crystal	case	method	remark	ETS − EFS [eV]	reaction energy [eV]
a Si dangling bond (backed by three O) near the interface of SiO2 on Si(001) (model 4)	3.3 Å into the amorphous SiO2 from interface 1, total charge 0, reaction: Si• + H2 → Si-H + H	r²SCAN+rVV10	one path at one site in one model; the products have a lower arrangement; the same calculation in HSE06 missed its lab check	0.21	0.30